r²SCAN gives Hf2Ni2GaBi (space group I-42d) a direction-averaged hole mass m_h (harmonic mean) of 0.489 mₑ.
r²SCAN+D3(BJ) predicts that InSb3S6 (space group No. 11) has a direction-averaged hole mass m_h (harmonic mean) of 0.991 mₑ.